gas-phase dissociative ionization e⁻ + Cu(nacnac)(C2H4) → Cu(C2H4)⁺ + nacnac + 2 e⁻, nacnac: N,N'-dimethyl-2,4-pentanediiminato
functional: ωB97M-V//ωB97X-D3(BJ)
remark: not checked against measurements
0 K thermochemical threshold energy: 10.38 eV

gas-phase dissociative ionization e⁻ + Ge(NH2)(dmamp) → Ge(dmamp)⁺ + NH2 + 2 e⁻, dmamp: 1-dimethylamino-2-methyl-2-propoxo
functional: ωB97M-V//ωB97X-D3(BJ)
remark: not checked against measurements
0 K thermochemical threshold energy: 8.64 eV

gas-phase ion-pair formation e⁻ + MgCp2(OH2) → MgCp2⁻ + H2O⁺ + e⁻
functional: r2SCAN-D4//ωB97X-D3(BJ)
remark: not checked against measurements
0 K thermochemical threshold energy: 12.87 eV

gas-phase dissociative ionization e⁻ + BH2(SMe) → BH2 + SMe⁺ (rearranged) + 2 e⁻
functional: B2GP-PLYP-D3(BJ)//ωB97X-D3(BJ)
remark: not checked against measurements
0 K thermochemical threshold energy: 12.58 eV

the gas-phase dissociative ionization e⁻ + La(NCO)3 → La(NCO)2⁺ + NCO + 2 e⁻
functional: CCSD(T)//ωB97X-D3(BJ)
remark: not checked against measurements
0 K thermochemical threshold energy: 11.00 eV

gas-phase ion-pair formation e⁻ + NbF5(NHMe2) → NbF4(NHMe2)⁺ + F⁻ + e⁻
functional: ωB97M-V//ωB97X-D3(BJ)
remark: not checked against measurements
0 K thermochemical threshold energy: 9.05 eV

the gas-phase dissociative ionization e⁻ + Nb(O)H(OiPr)2 → NbO(OiPr)2⁺ + H + 2 e⁻
functional: B2GP-PLYP-D3(BJ)//ωB97X-D3(BJ)
remark: not checked against measurements
0 K thermochemical threshold energy: 9.83 eV

gas-phase ion-pair formation e⁻ + BMe2(OPh) → BMe2⁺ + OPh⁻ + e⁻
functional: B2GP-PLYP-D3(BJ)//ωB97X-D3(BJ)
remark: not checked against measurements
0 K thermochemical threshold energy: 8.80 eV

gas-phase ion-pair formation e⁻ + SiI(NMe2) → SiI⁻ + NMe2⁺ (rearranged) + e⁻
functional: B2GP-PLYP-D3(BJ)//ωB97X-D3(BJ)
remark: not checked against measurements
0 K thermochemical threshold energy: 8.22 eV

gas-phase dissociative ionization e⁻ + TePh2 → TePh + Ph⁺ + 2 e⁻
functional: PBE0-D3(BJ)//ωB97X-D3(BJ)
remark: not checked against measurements
0 K thermochemical threshold energy: 10.87 eV

the gas-phase dissociative ionization e⁻ + BPhCl2 → BPhCl⁺ + Cl + 2 e⁻
functional: ωB97M-V//ωB97X-D3(BJ)
remark: not checked against measurements
0 K thermochemical threshold energy: 11.53 eV

gas-phase ion-pair formation e⁻ + Zr(NH2)(NMe2) → Zr(NH2)⁻ + NMe2⁺ (rearranged) + e⁻
functional: r2SCAN-D4//ωB97X-D3(BJ)
remark: not checked against measurements; a ground state's spin is unsure
0 K thermochemical threshold energy: 9.19 eV

gas-phase ion-pair formation e⁻ + Co(CO)(NO)(PMe3) → Co(CO)(PMe3)⁺ + NO⁻ + e⁻
functional: ωB97M-V//ωB97X-D3(BJ)
remark: not checked against measurements; spin-contaminated
0 K thermochemical threshold energy: 7.02 eV

ionizing collision of an electron with a free SeCl(NiPr2) molecule producing Se(NiPr2) + Cl⁺ + 2e
functional: r2SCAN-D4//ωB97X-D3(BJ)
remark: not checked against measurements
0 K thermochemical threshold energy: 15.56 eV

gas-phase dissociative electron attachment e⁻ + P(iPr)3 → P(iPr)2 + iPr⁻
functional: ωB97M-V//ωB97X-D3(BJ)
remark: not checked against measurements
0 K thermochemical threshold energy: 3.10 eV

gas-phase dissociative electron attachment e⁻ + V(NtBu)H3 → VH3⁻ + NtBu
functional: CCSD(T)//ωB97X-D3(BJ)
remark: not checked against measurements; some of this molecule's thresholds have a large triples correction
0 K thermochemical threshold energy: 3.49 eV

electron-impact ion-pair formation from gas-phase C2F5CH2OH yielding rearranged CF3CF2CH2⁺ and the OH⁻ anion, parent molecule: 2,2,3,3,3-pentafluoro-1-propanol
functional: CCSD(T)//ωB97X-D3(BJ)
remark: not checked against measurements
0 K thermochemical threshold energy: 10.40 eV

gas-phase dissociative electron attachment e⁻ + SbCl2(OtBu) → SbCl(OtBu) + Cl⁻
functional: PBE0-D3(BJ)//ωB97X-D3(BJ)
remark: not checked against measurements
0 K thermochemical threshold energy: -0.03 eV

gas-phase dissociative ionization e⁻ + Co(CO)2(NO)(SMe2) → Co(CO)(NO)(SMe2) + CO⁺ + 2 e⁻
functional: B2GP-PLYP-D3(BJ)//ωB97X-D3(BJ)
remark: not checked against measurements
0 K thermochemical threshold energy: 15.42 eV

gas-phase ion-pair formation e⁻ + SiI(NMe2)3 → SiI(NMe2)2⁻ + NMe2⁺ (rearranged) + e⁻
functional: r2SCAN-D4//ωB97X-D3(BJ)
remark: not checked against measurements
0 K thermochemical threshold energy: 7.90 eV

gas-phase dissociative ionization e⁻ + TeCl(OtBu) → Te(OtBu)⁺ + Cl + 2 e⁻
functional: ωB97M-V//ωB97X-D3(BJ)
remark: not checked against measurements
0 K thermochemical threshold energy: 10.69 eV

gas-phase dissociative ionization e⁻ + ScCp2Br → ScCpBr + Cp⁺ + 2 e⁻
functional: PBE0-D3(BJ)//ωB97X-D3(BJ)
remark: not checked against measurements
0 K thermochemical threshold energy: 12.31 eV

the gas-phase dissociative ionization e⁻ + NbPhCl4 → NbPhCl3⁺ + Cl + 2 e⁻
functional: r2SCAN-D4//ωB97X-D3(BJ)
remark: not checked against measurements
0 K thermochemical threshold energy: 10.18 eV

gas-phase dissociative electron attachment e⁻ + AsMe2(NHtBu) → AsMe2 + NHtBu⁻
functional: r2SCAN-D4//ωB97X-D3(BJ)
remark: not checked against measurements
0 K thermochemical threshold energy: 1.84 eV